Computed values

According to PBEsol ΔSCF on r²SCAN+rVV10 geometries, a surface W atom (bonded to 10 W, and to C of the adsorbate; level with the adsorbate-free surface's top heavy atom; one of 3 alike) beside the adsorbed product of the step AlMe* → Al* + Me* (earlier: AlMe3 monomer dissociates at its bond to Me, then the fragment gives Me to the face) on clean (110) surface of tungsten (adsorbed at an areal density of 0.88/nm²) (remark: its lab check passed, but had no case like this; the product may have lower forms) has a W 4f7/2 core-level binding energy (CLBE, Fermi-level reference, aligned to one measured peak) of 31.20 eV and a W 4f7/2 binding energy shift relative to the substrate peak of -0.19 eV.